Computed values

| Compound | Space group | System | Method | Result |
|---|---|---|---|---|
| β-Si3N4 | #176 | +0.5% (10-10) biaxial strain | PET-MAD-S 1.6 (machine-learned potential) | E_strained − E_unstrained 0.758 meV per atom; mean in-plane stress (negative in compression) 2.311 GPa |
| ordered Hf0.25Zr0.75O2 | #115 | ε_[110] = +1%, uniaxial | GGA-PBEsol | E_strained − E_unstrained 1.373 meV per atom; stress along the uniaxial loading direction (positive for tension) 4.307 GPa |
| CdZn2O3 | #8 | ε_[100] = +0.75%, uniaxial | GGA-PBE | E_strained − E_unstrained 0.159 meV per atom; stress along the uniaxial loading direction (positive for tension) 0.696 GPa |
| cubic CsSnBr3 | #221 | ε_[110] = -1%, uniaxial | PET-OMat-S (machine-learned potential) | E_strained − E_unstrained 0.201 meV per atom; stress along the uniaxial loading direction (positive for tension) -0.159 GPa |